Task: estimate the r2SCAN result for B₄CuLi₂O₁₀Pb₂ in C2/c, #15.
Answer: max. AM spin splitting 0.18 eV, average altermagnetic spin splitting 0.014 eV and energy of the lowest non-altermagnetic order relative to the lowest altermagnetic order 0.0 meV per magnetic atom

Task: estimate the r²SCAN+U result for calcite-type ferric borate.
Answer: max. AM spin splitting 0.34 eV, average altermagnetic spin splitting 0.057 eV and energy of the lowest non-altermagnetic order relative to the lowest altermagnetic order 38.2 meV per magnetic atom